DFT results

* Sr$_{4}$PS$_{2}$ [Cmcm]: r2SCAN+rVV10 elastic modulus c$_{44}$ 19.2 GPa, elastic modulus c$_{55}$ 27.1 GPa, elastic modulus c$_{66}$ 38.4 GPa
* Sr-Pd-Cu-In compound SrPdCuIn [R3m]: DFT-r2SCAN elastic modulus c$_{11}$ 120 GPa, elastic modulus c$_{12}$ 63.1 GPa, elastic modulus c$_{13}$ 19.6 GPa, elastic modulus c$_{33}$ 68.3 GPa, elastic modulus c$_{44}$ 13.6 GPa, elastic modulus c$_{14}$ -1.3 GPa
* C$_{18}$H$_{20}$CuN$_{4}$O$_{6}$ [P$\bar{1}$]: r2SCAN+rVV10 elastic modulus c$_{45}$ 1.5 GPa, elastic modulus c$_{46}$ -4.6 GPa, elastic modulus c$_{56}$ -3.4 GPa
* C$_{6}$H$_{16}$Cl$_{2}$P$_{2}$Sn [P$\bar{1}$]: r2SCAN+rVV10 elastic modulus c$_{44}$ 8.0 GPa, elastic modulus c$_{55}$ 9.5 GPa, elastic modulus c$_{66}$ 5.4 GPa, elastic modulus c$_{14}$ 0.9 GPa, elastic modulus c$_{15}$ 0.7 GPa, elastic modulus c$_{16}$ -0.6 GPa
* La$_{4}$GeAsSe$_{2}$ [P2/m]: r2SCAN+rVV10 elastic modulus c$_{44}$ 57.4 GPa, elastic modulus c$_{55}$ 56.0 GPa, elastic modulus c$_{66}$ 41.7 GPa, elastic modulus c$_{15}$ -21.4 GPa, elastic modulus c$_{25}$ 20.4 GPa, elastic modulus c$_{35}$ -0.7 GPa
* Mg-Pt-Sn compound Mg$_{2}$Pt$_{3}$Sn$_{2}$ [R3m]: DFT-r2SCAN (remark: elastically unstable) elastic modulus c$_{11}$ 164 GPa, elastic modulus c$_{12}$ 128 GPa, elastic modulus c$_{13}$ 83.9 GPa, elastic modulus c$_{33}$ 190 GPa, elastic modulus c$_{44}$ 30.0 GPa, elastic modulus c$_{14}$ -34.8 GPa
* Sc2PtSi3 [Fmmm]: DFT-r2SCAN elastic modulus c$_{11}$ 147 GPa, elastic modulus c$_{12}$ 49.0 GPa, elastic modulus c$_{13}$ 52.2 GPa, elastic modulus c$_{22}$ 292 GPa, elastic modulus c$_{23}$ 138 GPa, elastic modulus c$_{33}$ 289 GPa
* Hf-V-In compound Hf$_{2}$VIn [P4/mmm]: DFT-r2SCAN elastic modulus c$_{11}$ 159 GPa, elastic modulus c$_{12}$ 99.8 GPa, elastic modulus c$_{13}$ 96.9 GPa, elastic modulus c$_{33}$ 145 GPa, elastic modulus c$_{44}$ 78.7 GPa, elastic modulus c$_{66}$ 79.3 GPa
* barium manganese chromium oxide (Ba$_{2}$MnCrO$_{6}$) [C2/m]: r2SCAN+U elastic modulus c$_{11}$ 161 GPa, elastic modulus c$_{12}$ 63.1 GPa, elastic modulus c$_{13}$ 28.6 GPa, elastic modulus c$_{22}$ 163 GPa, elastic modulus c$_{23}$ 31.7 GPa, elastic modulus c$_{33}$ 257 GPa
* LaRh4Bi12 [Im-3]: r2SCAN+rVV10 elastic modulus c$_{11}$ 146 GPa, elastic modulus c$_{12}$ 49.3 GPa, elastic modulus c$_{44}$ 23.8 GPa
* calcium hydroxide-II: DFT-r2SCAN elastic modulus c$_{44}$ 37.4 GPa, elastic modulus c$_{55}$ 37.9 GPa, elastic modulus c$_{66}$ 37.8 GPa, elastic modulus c$_{15}$ 27.9 GPa, elastic modulus c$_{25}$ -1.6 GPa, elastic modulus c$_{35}$ 0.1 GPa
* VCrP2 [Pmc21]: DFT-r2SCAN elastic modulus c$_{44}$ 155 GPa, elastic modulus c$_{55}$ 140 GPa, elastic modulus c$_{66}$ 82.2 GPa
* strontium chromium titanium oxide (SrCr$_{3}$Ti$_{4}$O$_{12}$) [Im$\bar{3}$]: r2SCAN+U elastic modulus c$_{11}$ 391 GPa, elastic modulus c$_{12}$ 132 GPa, elastic modulus c$_{44}$ 113 GPa
* ZrMn6Sn6 [P6/mmm]: DFT-r2SCAN elastic modulus c$_{11}$ 138 GPa, elastic modulus c$_{12}$ 31.9 GPa, elastic modulus c$_{13}$ 31.4 GPa, elastic modulus c$_{33}$ 165 GPa, elastic modulus c$_{44}$ 50.5 GPa
* Hf-Zr-Pd-Al compound HfZrPd$_{4}$Al$_{2}$ [P$\bar{6}$m2]: DFT-r2SCAN elastic modulus c$_{11}$ 243 GPa, elastic modulus c$_{12}$ 133 GPa, elastic modulus c$_{13}$ 112 GPa, elastic modulus c$_{33}$ 260 GPa, elastic modulus c$_{44}$ 45.7 GPa
* C$_{14}$H$_{14}$N$_{4}$O$_{4}$ [P$\bar{1}$]: r2SCAN+rVV10 elastic modulus c$_{11}$ 46.4 GPa, elastic modulus c$_{12}$ 25.9 GPa, elastic modulus c$_{13}$ 22.1 GPa, elastic modulus c$_{22}$ 30.7 GPa, elastic modulus c$_{23}$ 15.7 GPa, elastic modulus c$_{33}$ 21.7 GPa
* La-Ga compound LaGa$_{4}$ [Imma]: DFT-r2SCAN elastic modulus c$_{11}$ 103 GPa, elastic modulus c$_{12}$ 47.6 GPa, elastic modulus c$_{13}$ 56.1 GPa, elastic modulus c$_{22}$ 124 GPa, elastic modulus c$_{23}$ 31.2 GPa, elastic modulus c$_{33}$ 120 GPa
* SrBaSi$_{4}$O$_{4}$N$_{4}$ [P1]: DFT-r2SCAN elastic modulus c$_{24}$ -20.8 GPa, elastic modulus c$_{25}$ 13.5 GPa, elastic modulus c$_{26}$ 38.2 GPa, elastic modulus c$_{34}$ -14.2 GPa, elastic modulus c$_{35}$ 37.4 GPa, elastic modulus c$_{36}$ 17.6 GPa
* AgZn$_{3}$C$_{4}$O$_{12}$ [C2]: DFT-r2SCAN elastic modulus c$_{11}$ 161 GPa, elastic modulus c$_{12}$ 95.3 GPa, elastic modulus c$_{13}$ 103 GPa, elastic modulus c$_{22}$ 215 GPa, elastic modulus c$_{23}$ 85.8 GPa, elastic modulus c$_{33}$ 169 GPa
* La-Pt-Au compound La$_{8}$PtAu$_{2}$ [C2/m]: DFT-r2SCAN elastic modulus c$_{44}$ 22.3 GPa, elastic modulus c$_{55}$ 13.5 GPa, elastic modulus c$_{66}$ 20.3 GPa, elastic modulus c$_{15}$ 1.3 GPa, elastic modulus c$_{25}$ 0.7 GPa, elastic modulus c$_{35}$ -6.1 GPa
* Ba2Ni2Ge2N [C2/m]: DFT-r2SCAN elastic modulus c$_{11}$ 70.4 GPa, elastic modulus c$_{12}$ 36.6 GPa, elastic modulus c$_{13}$ 35.4 GPa, elastic modulus c$_{22}$ 115 GPa, elastic modulus c$_{23}$ 45.9 GPa, elastic modulus c$_{33}$ 98.3 GPa
* Rb$_{2}$Pt(H$_{2}$O$_{2}$)(CN)$_{4}$ [C2/c]: DFT-r2SCAN elastic modulus c$_{11}$ 33.1 GPa, elastic modulus c$_{12}$ 19.5 GPa, elastic modulus c$_{13}$ 8.5 GPa, elastic modulus c$_{22}$ 44.1 GPa, elastic modulus c$_{23}$ 13.7 GPa, elastic modulus c$_{33}$ 13.4 GPa
* Rh5ZnGa4 [P4/mmm]: DFT-r2SCAN elastic modulus c$_{11}$ 327 GPa, elastic modulus c$_{12}$ 152 GPa, elastic modulus c$_{13}$ 150 GPa, elastic modulus c$_{33}$ 322 GPa, elastic modulus c$_{44}$ 92.1 GPa, elastic modulus c$_{66}$ 95.1 GPa
* Y6C2O3N [C2/m]: DFT-r2SCAN elastic modulus c$_{11}$ 300 GPa, elastic modulus c$_{12}$ 77.0 GPa, elastic modulus c$_{13}$ 77.6 GPa, elastic modulus c$_{22}$ 300 GPa, elastic modulus c$_{23}$ 78.0 GPa, elastic modulus c$_{33}$ 271 GPa